Formula; Space group; System; Method; Remark; Result
Pd12AuIn3; P4/mmm, No. 123; indium-site lead (site 2 of 2), 1-in-6 replacement; PET-MAD-S 1.6 (machine-learned potential); -; substitution energy 0.7 eV
K4Ta3BiO12; Im-3m, No. 229; tantalum-site niobium, 1-in-6 replacement; HSE06; doubtful: it includes the strain energy of another functional's geometry; substitution energy 0.8 eV
Sr2Cu3O5; Cmmm, No. 65; oxygen-site bromine (site 1 of 3), x_Br = 20%; HISS; -; DOS near EF (about ±0.4 eV) 0.118 states/eV per atom
Zr2MnRh; -; (110)-cut slab, ca. 11 Å thick; PBEsol; -; magnetic moment 0.2 μ_B/atom
La6GaSb2; P-62m, No. 189; (10-10) face, film 7.4 angstroms in thickness; HSE06; doubtful: it includes the strain energy of another functional's geometry; specific surface energy 0.8 J m-2
In4PAs3; Pmn21; (100) surface, 10.7 Å film; PBEsol; -; specific surface energy 0.6 J m-2
TbNi2B2C; I4/mmm; (100) surface, 7.0 Å film; HSE12; -; calculated band gap 0.0 eV
Hf2TiNbSi8; C222, No. 21; hafnium-site scandium, 1-in-8 replacement; r2SCAN; -; substitution energy 0.4 eV
MgLaIrSi2; I-4m2, No. 119; (1 0 0) face, film 6.2 angstroms in thickness; N12; -; specific surface energy 1.7 J m-2
HfTiNi8; P4/m; -; optB88-vdW; -; DOS near EF (about ±0.4 eV) 1.193 states/eV per atom
MgPbSnS3; P3m1; (11-20) surface, 9.9 Å film; r2SCAN; -; ionization potential 4.4 eV
MnFe4; R-3m; (0001) surface, 12.1 Å film; HSE06; -; "DOS near EF (about ±0.2 eV) 0.300 states/eV per atom; spin polarization near the Fermi level -40.26 %; max. atomic spin moment ms 3.544 μ_B"
YNb2B6; P6/mmm, No. 191; (10-10) face, film 4.7 angstroms in thickness; HSE06; -; calculated band gap 0.0 eV
MgCd6SeTe6; R3m, No. 160; neutral cadmium vacancy (site 4 of 6), 42 atoms per supercell; r2SCAN; -; "avg. 1NN radial relaxation around the defect (+ outward, − inward) -0.248 Å; maximum change in position of a host atom 0.290 Å"
Sc2VO5; I-4, No. 82; -; HSE12; -; "calculated gap between the highest occupied and lowest unoccupied levels 0.656 eV; max. atomic spin moment ms 1.025 μ_B"
Sb3Se4; C2/m, No. 12; -; rev-vdW-DF2; -; formation energy from the elements -0.2 eV/atom
Ga2AlN2P; Imm2, No. 44; -; r2SCAN; -; formation energy from the elements -0.6 eV/atom
ZrAg2; I4/mmm; (100) surface, 3.5 Å film; r2SCAN; -; work function Φ 4.0 eV
ZrPtSe2Te2; Cm, No. 8; -; r2SCAN-L; doubtful: it includes the strain energy of another functional's geometry; formation energy from the elements -0.8 eV/atom
Mg2Zn3SSe4; R3m, No. 160; (11-20) face, film 4.0 angstroms in thickness; r2SCAN+SOC; doubtful: it includes the strain energy of another functional's geometry; specific surface energy 0.4 J m-2
Hf3Cu6Ga5; C2/m, No. 12; neutral copper vacancy (6-fold site), 28 atoms per supercell; r2SCAN+SOC; -; DOS near EF (about ±0.4 eV) 0.346 states/eV per atom
scheelite-type SrMoO4; -; strontium-site scandium, 1-in-4 replacement; r2SCAN; -; "cell length a 5.265 Å; lattice constant c 11.57 Å; average distance from the impurity site to the 8 nearest atoms 2.317 Å; relative change in volume per atom -8.586 %"
V5GaB2; I4/mcm; neutral H interstitial, 32-atom cell, from the pure elements; SCAN+rVV10; doubtful: it includes the strain energy of another functional's geometry; E_form -1.0 eV
Ag2CuAl4; Imm2; neutral Al vacancy (next to 5 Ag, 3 Al and 4 Cu), 35-atom cell; r2SCAN; -; "avg. 1NN radial relaxation around the defect (+ outward, − inward) -0.034 Å; maximum change in position of a host atom 0.441 Å"
Ba2RuInO6; Fm-3m, No. 225; indium-site mercury, 1-in-4 replacement; MACE-MPA-0 (machine-learned potential); not the ground state; substitution energy 3.8 eV
HfWSi; Pnma, No. 62; hafnium-site gold, 1-in-8 replacement; r2SCAN; -; "cell length a 6.932 Å; b 3.472 Å; lattice constant c 8.194 Å; average distance from the impurity site to the 9 nearest atoms 2.853 Å; relative change in volume per atom -0.034 %"
Bi2AsTe; R-3m, No. 166; -; PET-OMat-S (machine-learned potential); -; "Voigt–Reuss–Hill shear modulus 12.42 GPa; Hill Young's modulus EH 34.62 GPa; elastic stiffness c11 79.30 GPa; elastic stiffness c12 56.88 GPa; elastic stiffness c13 46.03 GPa; elastic stiffness c33 54.15 GPa"
body-centered cubic V; -; titanium at a substitutional site, x_Ti = 12.5%; PBEsol; -; DOS near EF (about ±0.4 eV) 1.701 states/eV per atom
SrLaAgSe3; C2/m, No. 12; lanthanum-site hafnium, 1-in-6 replacement; r2SCAN; -; substitution energy 2.9 eV
ordered Ba0.75Sr0.25; C2/m, No. 12; (1 0 0) face, film 15.3 angstroms in thickness; HSE06; -; calculated band gap 0.0 eV
Co2NiPt7Pd2; I4mm, No. 107; -; r2SCAN; -; magnetic moment 0.7 μ_B/atom
V3Ru4Ni; I4/mmm, No. 139; (1 0 0) face, film 4.2 angstroms in thickness; HSE06; doubtful: it includes the strain energy of another functional's geometry; specific surface energy 2.8 J m-2